Simulation summary

## ReO3Cl(OH)(H2O)⁻ (aq), octahedral, singlet
B3LYP-D4/C-PCM with 12 explicit outer waters results
remark: a species may have a lower form
mean distance from rhenium to the coordinated chlorine atoms: 2.676 Å
Re–oxo bond length (avg.): 1.724 Å
d_avg(Re–OH): 2.018 Å
average Re–OH₂ bond length: 2.234 Å
count of donated hydrogen bonds to outer-sphere water: 2
number of hydrogen bonds accepted from outer-sphere water molecules: 6